Computed values

| Compound | Space group | System | Method | Remark | Defect formation energy E^f for a mid-gap Fermi level [eV] |
|---|---|---|---|---|---|
| BaMg3(CO3)4 | R32 | La on Ba's site, in the growth that favours it most | r2SCAN with HSE06 band edges | further charges may be stable | 0.31 |
| Nb2P4O15 | #4 | tantalum on the niobium site (Ta_Nb), 2a site, fractional coordinates 0.2, 0, 0.4, growth limit where the defect forms most readily | r2SCAN with HSE06 band edges | further charges may be stable | 0.22 |
| BaGeSi3O9 | P-6c2 | La on Ba's site, in the growth that favours it most | r2SCAN with HSE06 band edges | further charges may be stable | 0.70 |
| orthorhombic-II hafnium dioxide | - | vanadium on the hafnium site, in the growth regime where the defect forms most readily | r2SCAN with HSE06 band edges | - | 1.38 |
| Na4GeO4 | P-1 | Al on Ge's site, in the growth that favours it most | r2SCAN with HSE06 band edges | further charges may be stable | 0.33 |
| ZnTa2O6 (zinc tantalate) | #60 | tungsten on the tantalum site (W_Ta), Wyckoff position 4c at (0, 0.44, 0.25), growth conditions giving the defect its lowest formation energy | r2SCAN with HSE06 band edges | - | -0.95 |
| GaAlSb2 | #115 | aluminum interstitial (Al_i), in the growth regime where the defect forms most readily | r2SCAN+rVV10 with HSE06 band edges | further charges may be stable | 1.52 |
| K3Cd2SbO6 | #12 | barium on the potassium site (Ba_K), 4g position, fractional coordinates 0, 0.32, 0, growth environment where the defect forms most readily | r2SCAN with HSE06 band edges | - | -0.07 |